Calculated properties

Sc4AsSe4 (space group I4/m), (001) surface, slab thickness = 10.8 Å; r²SCAN; mean nearest-neighbor separation: 2.631 Å; distance between the top and bottom atomic planes of the slab: 8.844 Å; minimum nearest-neighbour distance: 2.613 Å
Pb2ZnO2Cl2 (space group C2/m), 2D slab, 1-layer; r2SCAN+rVV10; mean nearest-neighbor separation: 2.232 Å; vertical distance between the top and bottom atoms: 3.614 Å; cell parameter a: 3.754 Å; b lattice parameter: 11.44 Å
Ta2NbIn2Se6 (space group R32), (10-11) surface, slab thickness = 10.1 Å; r²SCAN; mean nearest-neighbor separation: 2.619 Å; distance between the top and bottom atomic planes of the slab: 9.809 Å; minimum nearest-neighbour distance: 2.455 Å
YbPb3, (111)-cut slab, about 8 Å thick, with palladium in place of the outermost lead; GGA-PBEsol; mean nearest-neighbor separation: 2.836 Å; vertical distance between the top and bottom atoms: 5.141 Å; nearest-neighbour separation between a substitutional atom and the host film: 2.678 Å
VIrGa (space group P-62m), (10-10) surface, 6.2 Å film; r²SCAN; mean nearest-neighbor separation: 2.517 Å; distance between the top and bottom atomic planes of the slab: 4.329 Å; minimum nearest-neighbour distance: 2.464 Å
copper diphosphide (space group P21/c), (001) surface, slab thickness = 13.7 Å; r²SCAN; mean nearest-neighbor separation: 2.203 Å; distance between the top and bottom atomic planes of the slab: 12.79 Å; minimum nearest-neighbour distance: 2.135 Å
Pd4Cu3Ga2 (space group P-3m1), (10-10) surface, 7.2 Å film; r²SCAN; mean nearest-neighbor separation: 2.495 Å; distance between the top and bottom atomic planes of the slab: 5.852 Å; minimum nearest-neighbour distance: 2.401 Å
Rh5Ge3, (100) film, about 14 Å thick, with Au for the outermost Rh; GGA-PBEsol; mean nearest-neighbor separation: 2.452 Å; vertical distance between the top and bottom atoms: 12.54 Å; nearest-neighbour separation between a substitutional atom and the host film: 2.519 Å
CdAt2 (space group P-3m1), 2D slab, 3-layer; HSE06+D3; mean nearest-neighbor separation: 3.087 Å; vertical distance between the top and bottom atoms: 18.05 Å; mean spacing of neighbouring layers: 7.243 Å
Ag2GeS2Se (space group Cmc21), (110) surface, slab thickness = 6.0 Å; HSE06; mean nearest-neighbor separation: 2.299 Å; distance between the top and bottom atomic planes of the slab: 4.814 Å; minimum nearest-neighbour distance: 2.132 Å
CuAl11 (space group C2/m), (100) surface, 7.2 Å film; r²SCAN; mean nearest-neighbor separation: 2.675 Å; distance between the top and bottom atomic planes of the slab: 4.848 Å; minimum nearest-neighbour distance: 2.600 Å
Fe3Al, (10-10) film, about 9 Å thick ({10-10} on the underlying hexagonal axes), with Ru for the outermost Fe; GGA-PBEsol; mean nearest-neighbor separation: 2.479 Å; vertical distance between the top and bottom atoms: 7.508 Å; nearest-neighbour separation between a substitutional atom and the host film: 2.460 Å
La2PdGa10, (101)-cut slab, thickness ≈ 13 Å, indices referred to the ordered cell, In substituted for the outermost Ga; GGA-PBEsol; mean nearest-neighbor separation: 2.638 Å; vertical distance between the top and bottom atoms: 13.08 Å; nearest-neighbour separation between a substitutional atom and the host film: 2.627 Å
NaFeP (space group P4/nmm), (101) surface, slab thickness = 13.1 Å; GGA-PBEsol; mean nearest-neighbor separation: 2.400 Å; distance between the top and bottom atomic planes of the slab: 12.39 Å; minimum nearest-neighbour distance: 2.124 Å
PdBiTe (space group P213), (001) surface, 6.6 Å film; r²SCAN; mean nearest-neighbor separation: 2.685 Å; distance between the top and bottom atomic planes of the slab: 5.835 Å; minimum nearest-neighbour distance: 2.604 Å
NbW3 (space group Fm-3m), (110) surface, 6.7 Å film; r²SCAN; mean nearest-neighbor separation: 2.707 Å; distance between the top and bottom atomic planes of the slab: 4.626 Å; minimum nearest-neighbour distance: 2.685 Å